Calculated properties

4H-SiC, Be at the Si position next to P at the C position, minimum-energy configuration at every charge state
functional: HSEsol
remark: not checked against measurements
P<sub>min</sub> (q = 0), lowest principal value of the elastic dipole tensor P<sub>ij</sub> (P > 0 for expansion): 4.8 eV
second-largest principal component of the elastic dipole tensor for charge state 0 (positive if the defect expands the lattice): 14.2 eV
largest principal value of the elastic dipole tensor in charge state 0 (positive for lattice expansion): 14.7 eV

wurtzite GaN (P6<sub>3</sub>mc), Sn at the Ga position next to Zn at the Ga position, minimum-energy configuration at every charge state
functional: r2SCAN
remark: not checked against measurements
P<sub>min</sub> (q = 0), lowest principal value of the elastic dipole tensor P<sub>ij</sub> (P > 0 for expansion): 9.4 eV
second-largest principal component of the elastic dipole tensor for charge state 0 (positive if the defect expands the lattice): 10.2 eV
largest principal value of the elastic dipole tensor in charge state 0 (positive for lattice expansion): 10.2 eV